r2SCAN with half a core hole predicts that an O atom (of a hydroxyl; neighbours Ga at 1.87 Å (which has 4 O), In at 2.14 Å (6 O); H at 1.022 Å; 1.02 Å from the defect) at interstitial H (charge +1; as a hydroxyl; nearest metals Ga at 2.3 Å, Zn at 2.5 Å, Zn at 2.7 Å, In at 2.8 Å and In at 3.5 Å) in InGaZnO4 (amorphous, quench rate = 270 K/ps) (convolved with a 1 eV broadening function, energies calibrated on the observed peak of ZnO) (remark: such values missed their lab check; a learned potential made the glass; includes a lasting rearrangement of the glass) has an oxygen K-edge XAS onset (0.25 Mb cross-section threshold) of 533.37 eV, an O K-edge XAS intensity-weighted average energy (IWAE, 528–548 eV) of 540.35 eV, an energy position of peak 1 of 2 in the O K-edge X-ray absorption near-edge structure of 536.3 eV and a photon energy of O K-edge absorption peak 2 of 2 of 542.1 eV.